Calculated properties

* amorphous indium gallium zinc oxide with an atomic ratio of In:Ga:Zn = 1:4:1, O atom (bonded to 2 In, 1 Ga and 1 Zn; to 1 In, 1 Ga and 1 Zn without the defect; 3.90 Å from the defect) at an O vacancy holding one H (charge -1; as H on metal; the missing O was bonded to 2 Ga; nearest metals Ga at 1.9 Å, Ga at 2.3 Å, Zn at 2.6 Å, Ga at 2.9 Å and Zn at 3.0 Å): HSE06 on r²SCAN geometries (remark: such values missed their lab check; a learned potential made the glass; metals trap two of the electrons, and in HSE06 such forms are almost never as stable as charge +1; the sign means little, as η is near 1) ¹⁷O C_Q -3.53 MHz
* a-In-Zn-O (cation ratio In:Zn = 1:2), O atom (bonded to 1 In and 3 Zn; 3.17 Å from the defect) at interstitial H (charge +1; as a hydroxyl; nearest metals Zn at 2.3 Å, Zn at 2.5 Å, Zn at 2.5 Å, In at 2.6 Å and Zn at 2.7 Å): HSE06 on r²SCAN geometries (remark: such values missed their lab check; a learned potential made the glass) ¹⁷O C_Q -2.52 MHz
* a-Ga-Zn-O (cation ratio Ga:Zn = 5:1), O atom (of a hydroxyl; neighbours Ga at 1.90 Å (which has 3 O), Ga at 1.97 Å (5 O); H at 0.968 Å; 0.97 Å from the defect) at interstitial H (charge -1; as a hydroxyl; nearest metals Ga at 2.4 Å, Ga at 2.5 Å, Zn at 2.8 Å, Ga at 2.9 Å and Ga at 3.0 Å): LAK on r²SCAN geometries (remark: such values missed their lab check; a learned potential made the glass; metals trap two of the electrons; includes a lasting rearrangement of the glass) ¹⁷O C_Q -6.70 MHz, quadrupolar asymmetry parameter ηQ 0.69
* a-In-Ga-O (cation ratio In:Ga = 1:5), O atom (bonded to 2 In and 1 Ga at 1.86 to 2.18 Å), quenched structure 5, no defects: HSE06 on r²SCAN geometries (remark: such values missed their lab check; a learned potential made the glass) ¹⁷O C_Q 3.86 MHz
* a-Ga-Zn-O (cation ratio Ga:Zn = 1:5), O atom (bonded to 1 Ga and 3 Zn; 3.49 Å from the defect) at interstitial H (charge -1; as H on metal; nearest metals Zn at 1.7 Å, Zn at 2.0 Å, Zn at 2.4 Å, Zn at 2.5 Å and Zn at 2.9 Å): LAK on r²SCAN geometries (remark: such values missed their lab check; a learned potential made the glass; usually not the lowest form at this charge) ¹⁷O C_Q -3.01 MHz
* amorphous indium gallium zinc oxide with an atomic ratio of In:Ga:Zn = 3:2:1, O atom (neighbours Ga at 1.81 Å (which has 4 O), In at 2.14 Å (6 O), In at 2.21 Å (5 O); 3.12 Å from the defect) at an O vacancy (charge 0; the missing O was bonded to 1 In, 1 Ga and 2 Zn; nearest metals Ga at 1.7 Å, Zn at 2.0 Å, In at 2.4 Å, Zn at 2.5 Å and Ga at 3.2 Å): HSE06 on r²SCAN geometries (remark: such values missed their lab check; a learned potential made the glass) ¹⁷O C_Q 5.54 MHz, quadrupolar asymmetry parameter ηQ 0.82
* a-In-Zn-O (cation ratio In:Zn = 5:1), O atom (bonded to 2 In and 1 Zn; to 3 In and 1 Zn without the defect; 3.50 Å from the defect) at an O vacancy holding one H (charge +1; as H on metal; the missing O was bonded to 4 In; nearest metals In at 2.0 Å, In at 2.4 Å, In at 2.5 Å, In at 2.7 Å and Zn at 3.1 Å): LAK on r²SCAN geometries (remark: such values missed their lab check; a learned potential made the glass; the sign means little, as η is near 1) ¹⁷O C_Q 3.47 MHz
* a-Ga-Zn-O (cation ratio Ga:Zn = 2:1), O atom (bonded to 2 Ga and 1 Zn; 3.30 Å from the defect) at an O vacancy (charge 0; the missing O was bonded to 2 Ga and 2 Zn; nearest metals Zn at 2.1 Å, Ga at 2.2 Å, Ga at 2.2 Å, Zn at 2.3 Å and Ga at 3.5 Å): r²SCAN (remark: such values missed their lab check; a learned potential made the glass) ¹⁷O C_Q 4.68 MHz, quadrupolar asymmetry parameter ηQ 0.21
* amorphous indium gallium zinc oxide with an atomic ratio of In:Ga:Zn = 3:1:1, O atom (bonded to 2 In and 1 Ga; 2.95 Å from the defect) at an O vacancy holding two H (charge +2; as one H on metal and a hydroxyl; the missing O was bonded to 3 In and 1 Zn; nearest metals In at 2.1 Å, In at 2.2 Å, Zn at 2.7 Å, In at 2.7 Å and Zn at 2.9 Å): HSE06 on r²SCAN geometries (remark: such values missed their lab check; a learned potential made the glass; the sign means little, as η is near 1) ¹⁷O C_Q -3.88 MHz
* amorphous In-Ga oxide (In:Ga = 3:1), O atom (bonded to 2 In and 1 Ga; 2.08 Å from the defect) at an O vacancy (charge 0; the missing O was bonded to 2 In and 2 Ga; nearest metals Ga at 1.7 Å, In at 2.3 Å, Ga at 2.4 Å, In at 2.5 Å and Ga at 3.5 Å): HSE06 on r²SCAN geometries (remark: such values missed their lab check; a learned potential made the glass; the structure isn't a minimum in HSE06; it may ionize in a larger cell) ¹⁷O C_Q 6.80 MHz
* a-Ga-Zn-O (cation ratio Ga:Zn = 1:1), O atom (bonded to 1 Ga and 3 Zn; 3.71 Å from the defect) at an O vacancy (charge +2; the missing O was bonded to 2 Ga and 1 Zn; nearest metals Ga at 1.9 Å, Zn at 2.0 Å, Ga at 2.7 Å, Ga at 3.3 Å and Zn at 3.4 Å): r²SCAN (remark: such values missed their lab check; a learned potential made the glass) ¹⁷O C_Q 3.19 MHz, quadrupolar asymmetry parameter ηQ 0.76
* a-In-Ga-O (cation ratio In:Ga = 2:1), O atom (bonded to 4 In; 3.26 Å from the defect) at interstitial H (charge +1; as a hydroxyl; nearest metals In at 2.5 Å, In at 2.6 Å, In at 2.8 Å, Ga at 2.9 Å and In at 3.0 Å): LAK on r²SCAN geometries (remark: such values missed their lab check; a learned potential made the glass; includes a lasting rearrangement of the glass) ¹⁷O C_Q 1.25 MHz